DFT results

formula; symmetry; system; functional; result; experiment
GaMn4Y2Ge3; Amm2; -; DFT (r2SCAN); calculated band gap 0.00 eV; -
BiSi2Se6; P63/mcm; -; r2SCAN+rVV10; formation energy -0.27 eV/atom; -
PtSr3N2S2; Pm; -; DFT (r2SCAN); volume 24.9 Å³/atom; -
ZrCuSbO5; Pc; -; r2SCAN+rVV10; formation energy -2.17 eV/atom; -
VFeSrO5; C2/c; -; r2SCAN+U; volume 13.1 Å³/atom; -
Ta2Sn3CaO12; C2/c; -; r2SCAN+rVV10; net magnetic moment 0.00 μB/atom; -
Nb12O29; C2/m; -; DFT (r2SCAN); "shear modulus 63 GPa; Young's modulus 168 GPa"; -
Ga3InSb4; I-42m; -; r2SCAN+rVV10; calculated band gap 0.31 eV; Ga0.75In0.25Sb (alloy, F-43m): band gap 0.5 eV (polycrystal, 300 K, electrical and optical)
AuMgYO3; P3; -; DFT (r2SCAN); calculated band gap 0.71 eV; -
Hf2SrH6(001) surface; P4/nmm; -; DFT (r2SCAN); work function 1.90 eV; -
MgZn3Se4; P-43m; light: 450, lifetime: 1, gap: HSE06, bands: semilocal; a photovoltaic cell's simulation (drift-diffusion, with HSE06's gap and AMSET on r2SCAN's bands); "cell efficiency under the laser at 450 nm 63.0 %; open-circuit voltage under the laser at 450 nm 2.05 V; short-circuit current per watt under the laser at 450 nm 360 mA/W; fill factor under the laser at 450 nm 85 %"; -
MoTiSi2; Pmc21; -; DFT (r2SCAN); "largest atomic moment 0.38 μB; magnetisation 0.00 T; size of the spin polarisation at Fermi level 0.00 %; lead of parallel spins over the best other order -18 meV per magnetic atom"; -